First-principles data

| compound | case | method | remark | result |
|---|---|---|---|---|
| bare β-Si<sub>3</sub>N<sub>4</sub> (0001) surface | I atom (bonded to Si of the surface) of reacted SiH2I2 (split into H2ISi (on N and Si) and I (on Si)), coverage 0.67 per nm² | HSE06 ΔSCF on r2SCAN+rVV10 geometries | not checked against measurements; the surface is metastable, as it has a lower form; other products may be lower | I 3d5/2 core-level shift (CLS) from the line of I bound to Si in gas-phase SiH<sub>2</sub>I<sub>2</sub> -1.22 eV |
| hydroxylated m-ZrO<sub>2</sub>(-111) at a bridging OH coverage of 4.5 nm⁻² | I atom (bonded to Zr of the surface; accepting 2 H bonds from O) of reacted HI (split into I (on Zr) and H (on O)), coverage 0.75 per nm² | HSE06 ΔSCF on r2SCAN+rVV10 geometries | not checked against measurements; other products may be lower | I 3d5/2 core-level shift (CLS) from the line of I bound to H in gas-phase HI -3.85 eV |